Computed values

With rev-vdW-DF2, we obtain for the reaction HfCp(NH)Cl3* → HfCpCl3* + NH* on Hf/N-terminated HfN(100) (remark: this method missed its lab check) an activation energy from the adsorbed reactant of 2.03 eV.